DFT results

With DFT-r2SCAN, we obtain for an H atom (neighbours Ga at 1.62 Å (which has 3 O), Zn at 1.88 Å (3 O); nearest O at 2.71 and 2.88 Å) at an O vacancy holding one H (charge -1; as H on metal; the missing O was bonded to 1 In, 1 Ga and 1 Zn; nearest metals Ga at 1.8 Å, Zn at 2.1 Å, In at 2.7 Å, In at 3.0 Å and Zn at 3.0 Å) in a-InGaZnO (In:Ga:Zn = 5:1:6) (remark: such values missed their lab check, which had only other elements; a learned potential made the glass; it may ionize in a larger cell; metals trap two of the electrons, and in HSE06 such forms are almost never as stable as charge +1; includes a lasting rearrangement of the glass) a quadrupole coupling C_Q of ²H of 0.067 MHz and a field-gradient asymmetry η of 0.28.

With DFT-r2SCAN, we obtain for an H atom (neighbours Ga at 1.56 Å (which has 3 O); nearest O at 2.79 and 2.86 Å) at an O vacancy holding one H (charge +1; as H on metal; the missing O was bonded to 1 In, 1 Ga and 1 Zn; nearest metals Ga at 2.0 Å, Zn at 2.3 Å, In at 2.7 Å, Zn at 3.3 Å and Zn at 3.5 Å) in a-InGaZnO (In:Ga:Zn = 1:3:6) (remark: such values missed their lab check, which had only other elements; a learned potential made the glass; includes a lasting rearrangement of the glass) a quadrupole coupling C_Q of ²H of 0.075 MHz and a field-gradient asymmetry η of 0.02.

With HSE06 on r2SCAN geometries, we obtain for an H atom (of a hydroxyl; nearest O at 0.978 and 2.04 Å; its O has In at 2.17 Å (which has 5 O), In at 2.32 Å (6 O), In at 2.37 Å (6 O)) at interstitial H (charge -1; as a hydroxyl; nearest metals In at 2.6 Å, In at 2.7 Å, In at 2.8 Å, In at 2.9 Å and In at 3.1 Å) in amorphous In-Ga oxide (In:Ga = 3:1) (remark: such values missed their lab check, which had only other elements; a learned potential made the glass; it may ionize in a larger cell; metals trap two of the electrons, and in HSE06 such forms are almost never as stable as charge +1) a quadrupole coupling C_Q of ²H of 0.262 MHz and a field-gradient asymmetry η of 0.06.

Calculations on an H atom (neighbours Ga at 1.55 Å (which has 3 O), Zn at 1.98 Å (3 O); nearest O at 2.44 and 2.56 Å; H at 2.29 Å) at an O vacancy holding two H (charge 0; as two H on metals; the missing O was bonded to 2 Ga and 2 Zn; nearest metals Zn at 1.8 Å, Ga at 2.0 Å, Ga at 2.1 Å, Zn at 2.3 Å and Ga at 3.3 Å) in amorphous GaZnO_x (Ga/Zn = 5/1) with LAK on r2SCAN geometries (remark: such values missed their lab check, which had only other elements; a learned potential made the glass) yield a quadrupole coupling C_Q of ²H of 0.091 MHz and a field-gradient asymmetry η of 0.07.

Calculations on an H atom (neighbours Ga at 1.59 Å (which has 3 O), Zn at 1.84 Å (4 O); nearest O at 2.49 and 2.59 Å) at an O vacancy holding one H (charge -1; as H on metal; the missing O was bonded to 2 Ga and 2 Zn; nearest metals Zn at 1.3 Å, Zn at 1.6 Å, Ga at 2.3 Å, In at 2.8 Å and Ga at 3.2 Å) in a-InGaZnO₄ cooled at a rate of 3 × 10¹² K/s with LAK on r2SCAN geometries (remark: such values missed their lab check, which had only other elements; a learned potential made the glass; it may ionize in a larger cell; metals trap two of the electrons, and in HSE06 such forms are almost never as stable as charge +1) yield a quadrupole coupling C_Q of ²H of 0.089 MHz and a field-gradient asymmetry η of 0.05.

With LAK on r2SCAN geometries, we obtain for an H atom (of a hydroxyl; nearest O at 0.980 and 2.09 Å; its O has Zn at 2.16 Å (which has 4 O), In at 2.31 Å (6 O), In at 2.34 Å (6 O)) at interstitial H (charge -1; as a hydroxyl; nearest metals Zn at 2.5 Å, In at 2.6 Å, In at 2.6 Å, In at 3.0 Å and In at 3.3 Å) in a-InGaZnO (In:Ga:Zn = 10:1:1) (remark: such values missed their lab check, which had only other elements; a learned potential made the glass; it may ionize in a larger cell; metals trap two of the electrons, and in HSE06 such forms are almost never as stable as charge +1) a quadrupole coupling C_Q of ²H of 0.256 MHz and a field-gradient asymmetry η of 0.07.

With HSE06 on r2SCAN geometries, we obtain for an H atom (of a hydroxyl; nearest O at 0.966 and 2.49 Å; its O has Ga at 1.90 Å (which has 4 O), Zn at 1.99 Å (4 O)) at interstitial H (charge +1; as a hydroxyl; nearest metals Ga at 2.4 Å, Zn at 2.5 Å, Zn at 2.6 Å, Zn at 3.1 Å and Ga at 3.2 Å) in a-InGaZnO (In:Ga:Zn = 5:1:3) (remark: such values missed their lab check, which had only other elements; a learned potential made the glass; includes a lasting rearrangement of the glass) a quadrupole coupling C_Q of ²H of 0.299 MHz and a field-gradient asymmetry η of 0.06.

With LAK on r2SCAN geometries, we obtain for an H atom (neighbours Ga at 1.70 Å (which has 3 O), Ga at 1.76 Å (3 O); nearest O at 2.60 and 2.73 Å) at an O vacancy holding one H (charge +1; as H on metal; the missing O was bonded to 2 Ga and 1 Zn; nearest metals Ga at 1.8 Å, Ga at 2.1 Å, Ga at 3.2 Å, Zn at 3.4 Å and Zn at 3.4 Å) in a-InGaZnO (In:Ga:Zn = 1:1:2) (remark: such values missed their lab check, which had only other elements; a learned potential made the glass; includes a lasting rearrangement of the glass) a quadrupole coupling C_Q of ²H of 0.076 MHz and a field-gradient asymmetry η of 0.25.

With DFT-r2SCAN, we obtain for an H atom (neighbours Zn at 1.67 Å (which has 3 O), In at 1.92 Å (4 O); nearest O at 2.67 and 2.68 Å) at an O vacancy holding one H (charge -1; as H on metal; the missing O was bonded to 3 In and 1 Zn; nearest metals Zn at 1.8 Å, In at 2.2 Å, In at 2.7 Å, In at 2.8 Å and In at 3.4 Å) in a-InGaZnO (In:Ga:Zn = 2:1:1) (remark: such values missed their lab check, which had only other elements; a learned potential made the glass; it may ionize in a larger cell; metals trap two of the electrons, and in HSE06 such forms are almost never as stable as charge +1) a quadrupole coupling C_Q of ²H of 0.060 MHz and a field-gradient asymmetry η of 0.33.

Calculations on an H atom (of a hydroxyl; nearest O at 0.995 and 1.67 Å; its O has Zn at 2.10 Å (which has 4 O), In at 2.19 Å (6 O), In at 2.19 Å (5 O)) at interstitial H (charge -1; as a hydroxyl; nearest metals In at 2.6 Å, Zn at 2.7 Å, In at 2.7 Å, In at 2.7 Å and In at 2.8 Å) in amorphous In-Ga-Zn oxide (In:Ga:Zn = 2:1:2) with DFT-r2SCAN (remark: such values missed their lab check, which had only other elements; a learned potential made the glass; it may ionize in a larger cell; metals trap two of the electrons, and in HSE06 such forms are almost never as stable as charge +1; includes a lasting rearrangement of the glass) yield a quadrupole coupling C_Q of ²H of 0.201 MHz and a field-gradient asymmetry η of 0.07.

With DFT-r2SCAN, we obtain for an H atom (neighbours Ga at 1.53 Å (which has 3 O); nearest O at 2.38 and 2.65 Å) at interstitial H (charge -1; as H on metal; nearest metals Ga at 1.5 Å, Ga at 2.8 Å, Ga at 3.1 Å, Ga at 3.3 Å and In at 3.4 Å) in amorphous InGaO_x (In/Ga = 1/5) (remark: such values missed their lab check, which had only other elements; a learned potential made the glass; usually not the lowest form at this charge) a quadrupole coupling C_Q of ²H of 0.082 MHz and a field-gradient asymmetry η of 0.04.

Calculations on an H atom (of a hydroxyl; nearest O at 1.022 and 1.54 Å; its O has Zn at 2.00 Å (which has 5 O), Zn at 2.00 Å (4 O), Zn at 2.02 Å (4 O)) at interstitial H (charge +1; as a hydroxyl; nearest metals Zn at 2.4 Å, Zn at 2.4 Å, Zn at 2.4 Å, Zn at 2.5 Å and Zn at 2.5 Å) in amorphous InZnO_x (In/Zn = 1/5) with HSE06 on r2SCAN geometries (remark: such values missed their lab check, which had only other elements; a learned potential made the glass) yield a quadrupole coupling C_Q of ²H of 0.142 MHz and a field-gradient asymmetry η of 0.04.

Calculations on an H atom (of a hydroxyl; nearest O at 0.977 and 1.87 Å; its O has Ga at 1.90 Å (which has 4 O), Zn at 2.10 Å (5 O)) at interstitial H (charge -1; as a hydroxyl; nearest metals Ga at 2.3 Å, In at 2.4 Å, In at 2.6 Å, Zn at 2.7 Å and In at 2.7 Å) in amorphous In-Ga-Zn oxide (In:Ga:Zn = 4:1:1) with DFT-r2SCAN (remark: such values missed their lab check, which had only other elements; a learned potential made the glass; metals trap two of the electrons, and in HSE06 such forms are almost never as stable as charge +1) yield a quadrupole coupling C_Q of ²H of 0.251 MHz and a field-gradient asymmetry η of 0.04.

With LAK on r2SCAN geometries, we obtain for an H atom (neighbours Zn at 1.69 Å (which has 3 O), In at 1.87 Å (5 O); nearest O at 2.41 and 2.51 Å) at interstitial H (charge -1; as H on metal; nearest metals Zn at 1.7 Å, In at 1.9 Å, Zn at 2.6 Å, Zn at 2.8 Å and Zn at 3.2 Å) in amorphous InZnO_x (In/Zn = 1/3) (remark: such values missed their lab check, which had only other elements; a learned potential made the glass; usually not the lowest form at this charge) a quadrupole coupling C_Q of ²H of 0.062 MHz and a field-gradient asymmetry η of 0.40.

With DFT-r2SCAN, we obtain for an H atom (neighbours Ga at 1.60 Å (which has 3 O), In at 2.18 Å (4 O); nearest O at 2.56 and 2.65 Å) at an O vacancy holding one H (charge +1; as H on metal; the missing O was bonded to 2 In and 1 Ga; nearest metals Ga at 1.8 Å, In at 2.2 Å, In at 2.4 Å, Ga at 3.4 Å and Zn at 3.5 Å) in a-InGaZnO (In:Ga:Zn = 3:1:2) (remark: such values missed their lab check, which had only other elements; a learned potential made the glass) a quadrupole coupling C_Q of ²H of 0.073 MHz and a field-gradient asymmetry η of 0.22.

Calculations on an H atom (neighbours Ga at 1.64 Å (which has 4 O), In at 1.80 Å (5 O); nearest O at 2.31 and 2.56 Å) at interstitial H (charge -1; as H on metal; nearest metals Ga at 1.6 Å, In at 1.8 Å, Ga at 3.3 Å, In at 3.3 Å and In at 3.5 Å) in amorphous In-Ga oxide (In:Ga = 1:1) with HSE06 on r2SCAN geometries (remark: such values missed their lab check, which had only other elements; a learned potential made the glass; usually not the lowest form at this charge; includes a lasting rearrangement of the glass) yield a quadrupole coupling C_Q of ²H of 0.108 MHz and a field-gradient asymmetry η of 0.08.

With HSE06 on r2SCAN geometries, we obtain for an H atom (neighbours In at 1.78 Å (which has 5 O), In at 2.07 Å (4 O), In at 2.35 Å (6 O); nearest O at 2.50 and 2.58 Å; H at 2.21 Å) at an O vacancy holding two H (charge 0; as two H on metals; the missing O was bonded to 3 In; nearest metals In at 2.0 Å, In at 2.2 Å, In at 2.3 Å, Ga at 3.0 Å and Zn at 3.1 Å) in a-InGaZnO (In:Ga:Zn = 4:2:3) (remark: such values missed their lab check, which had only other elements; a learned potential made the glass) a quadrupole coupling C_Q of ²H of 0.066 MHz and a field-gradient asymmetry η of 0.25.

Calculations on an H atom (of a hydroxyl; nearest O at 0.966 and 2.44 Å; its O has Ga at 1.96 Å (which has 5 O), Zn at 2.21 Å (5 O)) at interstitial H (charge -1; as a hydroxyl; nearest metals Ga at 2.4 Å, Zn at 2.6 Å, In at 2.9 Å, Zn at 3.0 Å and Zn at 3.0 Å) in a-InGaZnO (In:Ga:Zn = 1:3:2) with HSE06 on r2SCAN geometries (remark: such values missed their lab check, which had only other elements; a learned potential made the glass; metals trap two of the electrons, and in HSE06 such forms are almost never as stable as charge +1; includes a lasting rearrangement of the glass) yield a quadrupole coupling C_Q of ²H of 0.301 MHz and a field-gradient asymmetry η of 0.08.

With HSE06 on r2SCAN geometries, we obtain for an H atom (neighbours In at 1.84 Å (which has 4 O), In at 2.16 Å (4 O), In at 2.35 Å (5 O), In at 2.41 Å (5 O); nearest O at 2.50 and 2.56 Å) at an O vacancy holding two H (charge +2; as one H on metal and a hydroxyl; the missing O was bonded to 4 In; nearest metals In at 1.9 Å, In at 2.2 Å, In at 2.3 Å, In at 2.3 Å and Zn at 3.5 Å) in amorphous In-Zn oxide (In:Zn = 1:1) (remark: such values missed their lab check, which had only other elements; a learned potential made the glass) a quadrupole coupling C_Q of ²H of 0.038 MHz and a field-gradient asymmetry η of 0.10.

Calculations on an H atom (of a hydroxyl; nearest O at 1.022 and 1.47 Å; its O has Zn at 1.98 Å (which has 4 O), Zn at 2.00 Å (4 O), Zn at 2.09 Å (4 O)) at interstitial H (charge +1; as a hydroxyl; nearest metals Zn at 2.3 Å, Zn at 2.3 Å, Zn at 2.7 Å, Zn at 2.7 Å and Ga at 2.8 Å) in a-InGaZnO (In:Ga:Zn = 2:1:3) with DFT-r2SCAN (remark: such values missed their lab check, which had only other elements; a learned potential made the glass) yield a quadrupole coupling C_Q of ²H of 0.147 MHz and a field-gradient asymmetry η of 0.08.

With DFT-r2SCAN, we obtain for an H atom (neighbours Zn at 1.58 Å (which has 2 O), Zn at 1.69 Å (3 O); nearest O at 2.47 and 2.68 Å) at interstitial H (charge -1; as H on metal; nearest metals Zn at 1.6 Å, Zn at 1.7 Å, Zn at 2.4 Å, Zn at 2.8 Å and Ga at 3.5 Å) in amorphous GaZnO_x (Ga/Zn = 2/1) (remark: such values missed their lab check, which had only other elements; a learned potential made the glass; usually not the lowest form at this charge; includes a lasting rearrangement of the glass) a quadrupole coupling C_Q of ²H of 0.066 MHz and a field-gradient asymmetry η of 0.53.

With LAK on r2SCAN geometries, we obtain for an H atom (of a hydroxyl; nearest O at 0.971 and 2.00 Å; its O has Ga at 1.94 Å (which has 5 O)) at interstitial H (charge -1; as a hydroxyl; nearest metals Ga at 2.6 Å, Ga at 2.6 Å, Ga at 2.8 Å, Ga at 2.9 Å and Ga at 3.1 Å) in amorphous Ga2O3 (remark: such values missed their lab check, which had only other elements; a learned potential made the glass; metals trap two of the electrons, and in HSE06 such forms are almost never as stable as charge +1; includes a lasting rearrangement of the glass) a quadrupole coupling C_Q of ²H of 0.276 MHz and a field-gradient asymmetry η of 0.05.

Calculations on an H atom (neighbours Ga at 1.59 Å (which has 3 O), In at 2.31 Å (5 O); nearest O at 2.60 and 2.70 Å) at an O vacancy holding two H (charge +2; as one H on metal and a hydroxyl; the missing O was bonded to 1 In and 2 Ga; nearest metals Ga at 1.8 Å, In at 2.1 Å, Ga at 2.2 Å, In at 3.3 Å and Ga at 3.6 Å) in amorphous InGaO_x (In/Ga = 1/2) with HSE06 on r2SCAN geometries (remark: such values missed their lab check, which had only other elements; a learned potential made the glass; the structure isn't a minimum in HSE06) yield a quadrupole coupling C_Q of ²H of 0.072 MHz and a field-gradient asymmetry η of 0.08.

With DFT-r2SCAN, we obtain for an H atom (neighbours Ga at 1.59 Å (which has 3 O), In at 1.86 Å (5 O); nearest O at 2.64 and 2.64 Å) at an O vacancy holding one H (charge -1; as H on metal; the missing O was bonded to 2 In and 1 Ga; nearest metals Ga at 1.8 Å, In at 2.2 Å, In at 2.2 Å, Ga at 3.4 Å and In at 3.5 Å) in a-InGaZnO (In:Ga:Zn = 2:3:1) (remark: such values missed their lab check, which had only other elements; a learned potential made the glass; it may ionize in a larger cell; metals trap two of the electrons, and in HSE06 such forms are almost never as stable as charge +1; includes a lasting rearrangement of the glass) a quadrupole coupling C_Q of ²H of 0.110 MHz and a field-gradient asymmetry η of 0.08.